Calculated properties

Calculations on an O atom (bonded to 1 In and 2 Ga; 2.74 Å from the defect) at interstitial H (charge +1; as a hydroxyl; nearest metals Ga at 2.6 Å, In at 2.6 Å, In at 2.8 Å, In at 3.0 Å and In at 3.3 Å) in non-crystalline In–Ga–Zn oxide with [In]:[Ga]:[Zn] = 4:1:1 with HSE06 on r2SCAN geometries (remark: such values missed their lab check; a learned potential made the glass; the structure isn't a minimum in HSE06; includes a lasting rearrangement of the glass) yield a quadrupole coupling C_Q of ¹⁷O of 7.01 MHz.

Calculations on oxygen interstitial close to the amorphous Al2O3/amorphous In3GaZn2O8 interface (2.5 Å into the amorphous In3GaZn2O8 from interface 2, bonded to 1 Ga + 2 In + 1 Zn at charge +1, bonded to 3 In + 1 Zn at charge -2, Fermi level at the VBM of amorphous In3GaZn2O8, against O2 molecules) with r2SCAN (remark: one site in one model; not checked against measurements) yield a formation energy (charge 0) of 0.98 eV and a formation energy (charge -2) of 3.03 eV.